| Crystal | System | Functional | Remark | ¹⁷O quadrupole coupling constant (C_Q) [MHz] |
|---|---|---|---|---|
| amorphous InGaZnO4 of low density (5.24 g/cm³) | O atom (bonded to 2 In and 2 Zn; 2.68 Å from the defect) at an O vacancy holding one H (charge -1; as H on metal; the missing O was bonded to 1 In, 1 Ga and 1 Zn; nearest metals Ga at 1.8 Å, Zn at 2.1 Å, In at 2.3 Å, Zn at 2.9 Å and Zn at 3.2 Å) | LAK on r²SCAN geometries | such values missed their lab check; a learned potential made the glass; it may ionize in a larger cell; metals trap two of the electrons, and in HSE06 such forms are almost never as stable as charge +1 | 2.17 |